| Compound | System | Method | Remark | O 1s BE shift (initial state only) vs. mean O BE of the defect-free film [eV] | Initial-state chemical shift of the O 1s XPS binding energy from the same atom's defect-free value [eV] |
|---|---|---|---|---|---|
| a-InGaZnO<sub>4</sub> obtained at a quenching rate of 3 K ps⁻¹ | O atom (bonded to 3 In and 1 Zn; 2.85 Å from the defect) at interstitial H (charge -1; as H on metal; nearest metals Zn at 1.6 Å, Zn at 1.8 Å, Ga at 2.8 Å, Ga at 3.0 Å and In at 3.1 Å) | r2SCAN | not checked against measurements; a learned potential made the glass; usually not the lowest form at this charge; without the cell's charged background, about 0.2 eV higher per unit of positive charge; with the core hole its sign may differ | -0.19 | 0.10 |